DFT results

Task: estimate the HSE06+D3 result for V2Se3SN6Cl4 (space group P1).
Answer: V/N 20 A^3/atom

Task: estimate the r2SCAN+SOC result for Cs$_2$KIrF$_6$ (space group Fm$\bar{3}$m).
Answer: V/N 19 A^3/atom